Relaxed structures from a DFT study of an O vacancy in amorphous In-Zn oxide (In:Zn = 2:1)

They can include metastable forms and reference structures, such as a clean host or a free molecule. Learned potentials proposed many of the starting structures, and made any amorphous part.

A periodic cell (In48O95Zn24, charge +2), relaxed in r2SCAN:
167
Lattice="12.9793 0 0 0 12.9793 0 0 0 12.9793" pbc="T T T"
O 10.562 5.162 0.052
In 7.444 1.617 0.291
Zn 10.374 3.263 0.42
O 0.478 1.773 0.495
In 4.321 7.643 0.496
In 12.541 11.025 0.516
O 2.226 7.024 0.591
In 10.297 8.646 0.59
O 10.926 12.537 0.595
O 4.801 5.65 0.667
Zn 7.592 6.715 0.839
O 12.074 7.229 0.848
Zn 7.156 9.924 0.833
O 8.987 10.467 0.795
O 5.352 1.404 0.947
In 2.735 4.945 1.01
O 8.568 3.131 1.06
O 6.322 8.197 1.063
O 3.966 9.649 1.106
Zn 1.977 0.543 1.283
In 5.632 12.329 1.734
O 7.698 0.135 1.773
Zn 0.749 7.347 1.887
O 9.242 7.33 1.893
O 11.469 9.811 1.885
O 0.769 12.025 1.917
In 0.406 3.212 1.978
In 2.291 10.489 2.051
O 3.482 12.337 2.106
O 11.331 3.727 2.164
In 10.836 5.873 2.167
In 9.636 12.078 2.271
O 1.036 5.232 2.498
O 2.23 2.029 2.559
O 7.183 5.748 2.579
Zn 8.153 4.03 2.688
O 3.835 4.136 2.707
O 6.464 10.591 2.683
In 4.357 2.134 2.802
In 5.196 5.617 2.911
O 3.948 7.308 2.935
In 5.105 9.067 2.91
O 1.136 8.917 3.028
O 9.661 1.09 3.459
Zn 12.846 12.716 3.509
O 5.45 0.468 3.639
O 12.772 1.778 3.572
O 11.942 7.019 3.629
O 9.497 5.19 3.84
In 11.957 9.228 3.762
O 11.27 11.686 3.838
In 7.543 0.931 3.89
In 8.338 7.095 3.893
In 10.923 2.605 3.98
O 7.169 3.01 4.016
O 3.548 10.191 3.978
O 8.49 11.825 4.073
Zn 3.534 12.37 4.069
Zn 2.604 8.178 4.229
O 6.48 8.192 4.32
In 0.395 5.731 4.449
In 7.496 10.113 4.545
In 1.561 1.97 4.71
O 9.223 8.892 4.707
O 1.399 12.813 4.754
O 3.689 2.215 4.889
O 5.328 5.092 5.006
O 11.828 4.24 5.09
O 1.513 4.146 5.328
In 10.032 12.536 5.319
Zn 7.192 4.271 5.456
O 1.436 7.2 5.563
In 3.562 4.202 5.704
O 7.684 6.193 5.838
O 3.935 8.188 5.837
O 12.001 9.407 5.798
O 10.773 1.471 5.939
In 10.148 5.183 5.892
O 8.008 0.644 6.041
In 5.613 6.959 5.959
O 3.65 12.349 6.022
In 4.055 10.262 6.101
O 6.236 10.648 6.148
Zn 4.305 1.241 6.417
Zn 0.026 3.823 6.688
Zn 0.491 8.624 6.693
In 10.117 9.193 6.665
In 1.537 12.143 6.729
O 8.716 3.915 6.837
O 10.201 7.003 6.824
O 0.824 2.035 6.917
Zn 6.718 12.47 6.91
Zn 2.771 7.13 7.039
O 1.907 10.063 7.003
O 9.795 11.304 7.009
Zn 12.101 1.193 7.334
In 9.17 1.946 7.261
O 3.881 5.588 7.287
O 3.532 2.9 7.401
Zn 8.116 7.047 7.57
O 12.656 12.376 7.666
O 5.421 0.69 7.837
O 11.711 4.622 7.842
O 6.042 7.525 7.908
O 8.415 8.992 7.948
O 0.141 7.438 8.223
In 6.426 9.648 8.19
O 4.391 10.383 8.243
O 6.457 3.635 8.595
In 11.209 6.587 8.613
O 2.364 12.875 8.62
O 10.895 1.89 8.707
In 2.142 1.985 8.685
O 6.911 11.612 8.729
In 4.452 4.205 8.813
Zn 8.173 4.468 8.796
O 8.28 1.014 8.941
O 2.985 7.819 8.921
In 8.991 11.741 8.857
In 2.496 9.893 9.088
In 4.372 12.321 9.147
O 10.661 8.604 9.219
O 8.828 6.294 9.281
In 6.347 1.765 9.485
Zn 1.373 7.072 9.576
In 11.646 3.563 9.747
In 12.574 12.13 9.672
O 0.575 10.263 9.791
In 4.947 7.5 9.871
O 3.823 2.435 9.997
O 0.706 2.801 10.011
O 9.335 3.693 10.185
In 8.628 8.536 10.165
O 6.495 8.827 10.227
O 10.54 12.434 10.168
O 4.703 5.527 10.394
In 9.608 1.53 10.508
O 11.545 5.553 10.473
In 12.15 8.956 10.531
O 5.523 0.2 10.682
O 8.505 10.655 10.669
O 3.366 11.083 10.683
O 0.547 7.504 11.23
Zn 6.924 11.851 11.152
In 9.304 5.556 11.371
O 3.853 8.407 11.55
O 6.361 2.668 11.6
O 0.088 12.472 11.636
O 8.372 0.35 11.816
O 11.073 2.336 11.79
O 9.497 7.68 11.848
Zn 1.969 11.898 11.751
In 1.61 2.665 11.898
In 4.457 1.617 11.981
In 5.628 4.606 12.032
O 11.3 10 12.085
Zn 4.467 10.246 12.122
In 9.745 11.575 12.07
O 7.406 5.656 12.233
O 2.628 0.685 12.312
In 12.497 5.87 12.323
Zn 1.917 8.485 12.268
Zn 12.034 0.879 12.609
O 3.481 3.474 12.589
O 6.008 11.221 12.789
O 0.875 4.415 12.891
O 1.473 10.241 12.931

A periodic cell (In48O95Zn24, charge +2), relaxed in HSE06:
167
Lattice="12.9793 0 0 0 12.9793 0 0 0 12.9793" pbc="T T T"
O 10.577 5.144 0.026
In 7.446 1.619 0.282
O 0.556 1.842 0.405
Zn 10.348 3.254 0.419
In 4.348 7.648 0.497
In 12.541 11.024 0.525
O 2.26 7.038 0.623
In 10.295 8.646 0.6
O 10.945 12.544 0.576
O 4.824 5.68 0.709
Zn 7.58 6.722 0.847
O 12.073 7.207 0.799
Zn 7.168 9.965 0.818
O 9.013 10.488 0.808
O 5.371 1.398 0.961
In 2.764 4.957 1.014
O 8.545 3.127 1.073
O 6.339 8.229 1.053
O 3.97 9.644 1.097
Zn 2.01 0.559 1.259
In 5.641 12.355 1.743
O 7.707 0.154 1.767
In 0.43 3.189 1.937
Zn 0.738 7.34 1.856
O 9.265 7.312 1.899
O 11.506 9.78 1.885
O 0.788 12.035 1.895
In 2.301 10.49 2.02
O 11.358 3.727 2.143
In 10.848 5.856 2.138
O 3.502 12.31 2.115
In 9.638 12.146 2.261
O 1.065 5.167 2.471
O 2.255 2.007 2.573
O 7.157 5.77 2.623
Zn 8.132 4.045 2.697
O 3.868 4.132 2.698
O 6.456 10.619 2.671
In 4.367 2.152 2.833
In 5.112 9.089 2.881
In 5.178 5.619 2.97
O 3.984 7.327 2.965
O 1.163 8.927 2.999
O 9.631 1.166 3.448
O 12.031 6.987 3.547
Zn 12.864 12.734 3.49
O 5.462 0.503 3.637
O 12.794 1.806 3.55
In 12.039 9.165 3.721
O 9.513 5.208 3.842
O 11.243 11.777 3.794
In 7.541 0.973 3.893
In 8.353 7.1 3.875
In 10.951 2.619 3.962
O 7.13 3.044 4.031
O 3.563 10.174 3.988
O 8.483 11.862 4.058
Zn 3.51 12.356 4.066
Zn 2.629 8.188 4.223
O 6.5 8.235 4.28
In 0.441 5.699 4.416
In 7.492 10.153 4.516
In 1.573 1.987 4.698
O 9.181 8.902 4.69
O 1.395 12.836 4.77
O 3.685 2.244 4.929
O 11.813 4.263 5.076
O 5.249 5.152 5.117
O 1.518 4.14 5.341
In 10.017 12.552 5.302
Zn 7.15 4.304 5.472
O 1.454 7.195 5.521
O 11.987 9.36 5.741
O 7.691 6.221 5.817
O 10.763 1.471 5.921
In 3.541 4.171 5.855
In 10.128 5.173 5.91
In 5.679 7.062 5.894
O 3.947 8.188 5.869
O 8.012 0.654 6.038
O 3.649 12.331 6.011
In 4.073 10.262 6.104
O 6.257 10.633 6.152
Zn 4.289 1.209 6.444
In 10.091 9.184 6.59
Zn 12.972 3.84 6.675
Zn 0.494 8.611 6.662
In 1.539 12.133 6.722
O 10.187 7.005 6.831
O 0.783 2.055 6.894
O 8.675 3.921 6.857
Zn 6.745 12.46 6.93
Zn 2.789 7.115 7.039
O 1.908 10.067 6.995
O 9.816 11.29 6.979
In 9.173 1.957 7.243
Zn 12.078 1.177 7.325
O 3.556 2.794 7.494
O 3.602 5.465 7.499
Zn 8.119 7.053 7.587
O 12.681 12.386 7.683
O 11.65 4.633 7.816
O 5.441 0.665 7.857
O 6.033 7.527 7.874
O 8.447 9.008 7.964
O 0.161 7.399 8.174
In 6.439 9.643 8.2
O 4.406 10.401 8.233
In 11.231 6.598 8.6
O 2.365 12.888 8.588
O 10.868 1.9 8.683
In 2.019 1.977 8.669
O 6.372 3.607 8.688
O 6.961 11.595 8.744
Zn 8.108 4.453 8.842
In 9.031 11.665 8.847
O 8.314 0.999 8.921
O 2.997 7.853 8.936
In 4.35 4.14 8.956
In 2.501 9.898 9.069
In 4.343 12.326 9.133
O 8.76 6.286 9.309
O 10.676 8.539 9.311
In 6.431 1.715 9.479
Zn 1.381 7.061 9.543
In 11.593 3.577 9.724
In 12.576 12.096 9.672
O 0.567 10.237 9.759
In 4.944 7.481 9.864
O 0.589 2.785 9.996
O 10.547 12.404 10.148
O 3.434 2.552 10.177
O 9.322 3.681 10.193
In 8.632 8.515 10.187
O 6.501 8.792 10.194
O 4.732 5.529 10.444
In 9.629 1.499 10.491
O 11.529 5.559 10.453
O 5.484 0.234 10.645
In 12.176 8.95 10.574
O 8.53 10.635 10.68
O 3.361 11.073 10.658
Zn 6.932 11.87 11.129
O 0.572 7.493 11.21
In 9.287 5.556 11.38
O 6.327 2.649 11.594
O 3.884 8.395 11.561
O 0.098 12.449 11.617
O 8.361 0.347 11.795
O 11.027 2.293 11.809
In 1.724 2.737 11.791
Zn 1.979 11.893 11.753
O 9.413 7.673 11.906
In 4.466 1.603 12.015
In 5.619 4.592 12.09
O 11.304 9.992 12.102
Zn 4.477 10.242 12.108
In 9.756 11.573 12.073
O 2.669 0.655 12.328
O 7.416 5.59 12.285
In 12.507 5.844 12.288
Zn 1.943 8.464 12.267
Zn 12.1 0.895 12.58
O 3.576 3.478 12.675
O 0.971 4.47 12.788
O 6.009 11.246 12.766
O 1.465 10.229 12.927
